With r²SCAN+rVV10, we obtain for In4Se3 (Pnnm) (remark: no self-trapped carrier was found) an electron self-trapping energy of 0.00 eV and a self-trapping energy of an electron on a metal or metalloid of 0.00 eV. Calculations on Cd3SiO5 (#129) with r2SCAN (remark: no self-trapped carrier was found) yield an electron self-trapping energy of 0.00 eV and a self-trapping energy of an electron on a metal or metalloid of 0.00 eV. Calculations on CaCs2Te2 (#72) with r2SCAN (remark: no self-trapped carrier was found) yield an electron self-trapping energy of 0.00 eV and a self-trapping energy of an electron on a metal or metalloid of 0.00 eV. With r2SCAN, we obtain for orthorhombic Y2W3O12 (Pbcn) an electron self-trapping energy of 0.78 eV and a depth of the self-trapped electron's level of 2.18 eV. Calculations on ScBiSe3 (#62) with r²SCAN+rVV10 (remark: no self-trapped carrier was found) yield an electron self-trapping energy of 0.00 eV and a self-trapping energy of an electron on a metal or metalloid of 0.00 eV. Calculations on ZrTl2Te3 (#11) with r2SCAN (remark: no self-trapped carrier was found) yield an electron self-trapping energy of 0.00 eV and a self-trapping energy of an electron on a metal or metalloid of 0.00 eV. Calculations on CaAsS3 (#14) with r²SCAN+rVV10 yield an electron self-trapping energy of 0.49 eV and a depth of the self-trapped electron's level of 1.52 eV. Calculations on paraelectric Ta2Bi2SrO9 (#139) with r2SCAN (remark: no self-trapped carrier was found) yield an electron self-trapping energy of 0.00 eV and a self-trapping energy of an electron on a metal or metalloid of 0.00 eV. Calculations on KPb2C2O6F (#194) with r²SCAN+rVV10 yield an electron self-trapping energy of 0.30 eV and a depth of the self-trapped electron's level of 1.68 eV. Calculations on In2MoO6 (P42/mnm) with r2SCAN (remark: no self-trapped carrier was found) yield an electron self-trapping energy of 0.00 eV and a self-trapping energy of an electron on a metal or metalloid of 0.00 eV. With r2SCAN, we obtain for Lu2O4 (#12) an electron self-trapping energy of 2.67 eV and a depth of the self-trapped electron's level of 4.18 eV. With r2SCAN, we obtain for SnTiO4 (#109) an electron self-trapping energy of 0.12 eV and a depth of the self-trapped electron's level of 0.84 eV. Calculations on Sn3BaO4 (#190) with r2SCAN (remark: no self-trapped carrier was found) yield an electron self-trapping energy of 0.00 eV and a self-trapping energy of an electron on a metal or metalloid of 0.00 eV. With r2SCAN, we obtain for Zr2Ba3O7 (#139) (remark: no self-trapped carrier was found) an electron self-trapping energy of 0.00 eV. Calculations on SnSr2O4 (#138) with r2SCAN (remark: no self-trapped carrier was found) yield an electron self-trapping energy of 0.00 eV. Calculations on scheelite-type ReNaO4 with r²SCAN+rVV10 yield an electron self-trapping energy of 0.65 eV, a depth of the self-trapped electron's level of 1.65 eV and a depth of the level of an electron self-trapped on Re of 1.65 eV.